Q: What does PBEsol give for substitutional Co (Ir site) at the 1/2⟨110⟩ dislocation of edge character in cubic Ir [Fm-3m] (b = 1/2⟨110⟩, line direction ⟨112⟩, slip plane (111), defect spacing of 9.4 Å along the line)?
A: The distance from Co to its nearest atom (at the core) is 2.5 Å, the Löwdin charge of Co (at the core) is 0.34 e, the Hirshfeld moment of Co (at the core) is 0.80 μB, the distance of its best site from the core's centre is 2.6 Å and the excess Voronoi volume of its best site in the clean core is -1.9 %.

Q: What does RPBE//rev-vdW-DF2 give for CO on Rh(111) with 9.9 preadsorbed AlCl per nm² (slab area 1.01 × 10⁻¹⁴ cm² per cell) (remark: the same calculation in rev-vdW-DF2 missed its lab check on clean surfaces; the layer rearranges into a higher form than its reference, and a lower one may exist; an adsorbed state may be short-lived)?
A: The adsorption energy (negative if bound) is 0.47 eV and the change in adsorption energy from the clean surface (positive if weaker) is 2.06 eV.

Task: estimate the r2SCAN+rVV10 result for Si(111), Cl-capped at every top Si atom, with F in place of 2.6 Cl per nm² (periodic surface cell, 1.15 nm² in area).
Answer: mean Bader charge before the modification (surface Si bonded to 1 F of the added atoms) 0.71 e, mean Bader charge after the modification (surface Si bonded to 1 F of the added atoms) 0.89 e, mean length of the intact back bonds to Si before the modification (surface Si bonded to 1 F of the added atoms) 2.349 Å and mean length of the intact back bonds to Si after the modification (surface Si bonded to 1 F of the added atoms) 2.349 Å

Q: What does r2SCAN-D4//ωB97X-D3(BJ) give for the electron-impact fragmentation of SnH2I2 gas into the cation SnH2I⁺ and the atomic anion I⁻ (remark: not checked against measurements)?
A: The thermochemical threshold energy at 0 K is 7.22 eV.

Task: estimate the LAK on r2SCAN geometries result for a Zn atom (bonded to 4 O; 3.59 Å from the defect) at an O vacancy (charge +2; the missing O was bonded to 4 Zn; nearest metals Zn at 2.4 Å, Zn at 2.5 Å, Zn at 2.6 Å, Zn at 2.6 Å and Zn at 3.3 Å) in amorphous In-Zn-O with In:Zn = 1:3 (remark: such values missed their lab check; a learned potential made the glass; includes a lasting rearrangement of the glass).
Answer: quadrupole coupling C_Q of ⁶⁷Zn -26.9 MHz

Task: estimate the r2SCAN on r2SCAN+rVV10 geometries result for a C atom (in C2H5; bonded to 3 H and C) of reacted InEt3 (split into C4H10In (on O) and C2H5 (on In)) on pristine surface of amorphous InGaZnO4 (coverage = 0.86/nm2) (remark: one small patch, and a learned potential made the glass; other products may be lower).
Answer: Bader charge of C (ground state) 0.04 e, Bader charge of C (with the core hole, counting its charge) -1.09 e and adsorbate's gain of Bader electrons with the core hole (which overstates the charge transfer) 0.22

Task: estimate the ωB97M-V//PBE0-D3(BJ) result for the gas-phase reaction Ta(NEtMe)5 + H2O → Ta(NEtMe)4(OH) + HNEtMe (remark: not checked against measurements).
Answer: reaction enthalpy at 298 K -49.2 kJ/mol, Gibbs energy of reaction at 298 K and 1 bar -68 kJ/mol, Gibbs energy of reaction at 500 K and 1 bar -79 kJ/mol and Gibbs energy of reaction at 700 K and 1 bar -90 kJ/mol

Task: estimate the scalar-relativistic ωB97M-V result for an isolated pair of neutral Fe and Sr atoms (lowest electronic state found, relative to the separate atoms) (remark: not checked against measurements).
Answer: interaction energy (2 Å apart) 2.163 eV, interaction energy (2.2 Å apart) 1.183 eV and interaction energy (2.4 Å apart) 0.512 eV